Computed values

r2SCAN+rVV10 on rescaled PBEsol geometries run on Ru [P63/mmc], solute Co on the (0001) surface, unreconstructed, with the A step (close-packed, with a square microfacet), on the vicinal (01-19) surface with terraces 10.5 Å wide on average, between A and B steps in turn, one Co per 8.1 Å of step (remark: this method missed its lab check; a single point with large forces left, so relaxing it would change the energy; the sites may be in unlike magnetic states; this functional magnetizes the slab; a lower electronic state may be missing) finished: step binding energy (most stable step site vs. most stable terrace site, positive if the step is favored) = 0.32 eV, change in step line energy upon Co segregation from the terrace to the step edge = -39 meV/Å, dilute-limit Boltzmann estimate of log10(best step site occupancy/best terrace site occupancy) at 25 °C = 5.4, dilute-limit Boltzmann estimate of log10(best step site occupancy/best terrace site occupancy) at 200 °C = 3.4, dilute-limit Boltzmann estimate of log10(best step site occupancy/best terrace site occupancy) at 400 °C = 2.4
RPBE on rescaled PBEsol geometries run on Mo [Im-3m, no. 229], foreign Zn atom on the (110) crystal face, (5 4 -1) vicinal without reconstruction, 11.5 Å wide terraces separated by steps running along [1-11], Zn–Zn spacing 8.1 Å parallel to the steps (remark: the same calculation in r2SCAN+rVV10 missed its lab check) finished: step binding energy (most stable step site vs. most stable terrace site, positive if the step is favored) = 0.24 eV, change in step line energy upon Zn segregation from the terrace to the step edge = -29 meV/Å, dilute-limit Boltzmann estimate of log10(best step site occupancy/best terrace site occupancy) at 25 °C = 4.0, dilute-limit Boltzmann estimate of log10(best step site occupancy/best terrace site occupancy) at 200 °C = 2.5, dilute-limit Boltzmann estimate of log10(best step site occupancy/best terrace site occupancy) at 400 °C = 1.8
RPBE on rescaled PBEsol geometries run on W [Im-3m, no. 229], foreign Mn atom on the (110) crystal face, (5 4 -1) vicinal without reconstruction, 11.6 Å wide terraces separated by steps running along [1-11], Mn–Mn spacing 8.2 Å parallel to the steps (remark: the same calculation in r2SCAN+rVV10 missed its lab check; a single point with large forces left, so relaxing it would change the energy) finished: step binding energy (most stable step site vs. most stable terrace site, positive if the step is favored) = 0.31 eV, change in step line energy upon Mn segregation from the terrace to the step edge = -37 meV/Å, dilute-limit Boltzmann estimate of log10(best step site occupancy/best terrace site occupancy) at 25 °C = 5.2, dilute-limit Boltzmann estimate of log10(best step site occupancy/best terrace site occupancy) at 200 °C = 3.2, dilute-limit Boltzmann estimate of log10(best step site occupancy/best terrace site occupancy) at 400 °C = 2.3
r2SCAN+rVV10 on rescaled PBEsol geometries run on Rh [Fm-3m, no. 225], foreign Al atom on the (111) crystal face, unreconstructed stepped (332) surface with 12.3 Å wide terraces separated by close-packed, {111}-microfaceted B steps, one Al every 8.0 Å along the step direction (remark: this method missed its lab check; run without spin, though the metal is nearly magnetic) finished: step binding energy (most stable step site vs. most stable terrace site, positive if the step is favored) = 0.19 eV, change in step line energy upon Al segregation from the terrace to the step edge = -24 meV/Å, dilute-limit Boltzmann estimate of log10(best step site occupancy/best terrace site occupancy) at 25 °C = 3.3, dilute-limit Boltzmann estimate of log10(best step site occupancy/best terrace site occupancy) at 200 °C = 2.1, dilute-limit Boltzmann estimate of log10(best step site occupancy/best terrace site occupancy) at 400 °C = 1.4
r2SCAN+rVV10 on rescaled PBEsol geometries run on Cu [Fm-3m, no. 225], foreign Ga atom on the (111) crystal face, unreconstructed stepped (332) surface with 11.7 Å wide terraces separated by close-packed, {111}-microfaceted B steps, one Ga every 7.6 Å along the step direction (remark: this method missed its lab check; sensitive to the k-mesh) finished: step binding energy (most stable step site vs. most stable terrace site, positive if the step is favored) = 0.07 eV, change in step line energy upon Ga segregation from the terrace to the step edge = -9 meV/Å, dilute-limit Boltzmann estimate of log10(best step site occupancy/best terrace site occupancy) at 25 °C = 1.2, dilute-limit Boltzmann estimate of log10(best step site occupancy/best terrace site occupancy) at 200 °C = 0.8, dilute-limit Boltzmann estimate of log10(best step site occupancy/best terrace site occupancy) at 400 °C = 0.5
r2SCAN+rVV10 on rescaled PBEsol geometries run on Co [Fm-3m], adsorbed atomic F on the (111) surface, unreconstructed, with the B step (close-packed, with a triangular microfacet), on the vicinal (332) surface with terraces 11.3 Å wide, one F per 7.3 Å of step (remark: this method missed its lab check) finished: step binding energy (most stable step site vs. most stable terrace site, positive if the step is favored) = 0.49 eV, change in step line energy upon F segregation from the terrace to the step edge = -66 meV/Å, dilute-limit Boltzmann estimate of log10(best step site occupancy/best terrace site occupancy) at 25 °C = 8.2, dilute-limit Boltzmann estimate of log10(best step site occupancy/best terrace site occupancy) at 200 °C = 5.2, dilute-limit Boltzmann estimate of log10(best step site occupancy/best terrace site occupancy) at 400 °C = 3.6
RPBE on rescaled PBEsol geometries run on TiN [Fm-3m, no. 225], atomic copper adsorbed on the (100) surface, (501) vicinal without reconstruction, 10.5 Å wide terraces separated by steps running along [010], Cu–Cu spacing 8.4 Å parallel to the steps (remark: the same calculation in r2SCAN+rVV10 missed its lab check) finished: step binding energy (most stable step site vs. most stable terrace site, positive if the step is favored) = 0.84 eV, change in step line energy upon Cu segregation from the terrace to the step edge = -99 meV/Å, dilute-limit Boltzmann estimate of log10(best step site occupancy/best terrace site occupancy) at 25 °C = 14.3, dilute-limit Boltzmann estimate of log10(best step site occupancy/best terrace site occupancy) at 200 °C = 9.0, dilute-limit Boltzmann estimate of log10(best step site occupancy/best terrace site occupancy) at 400 °C = 6.3